Calculated properties

Compound  Space group  Theory  Surface energy [J/m2]
Zn3Pt (111) surface  Cm  DFT (r2SCAN)  1.28
Y3Si4 (010) surface  Cmcm  r2SCAN+rVV10  0.66
Y3GeC (100) surface  Pnma  DFT (PBEsol)  1.20
SnCs2S3 (201) surface  Cmcm  DFT (r2SCAN)  0.16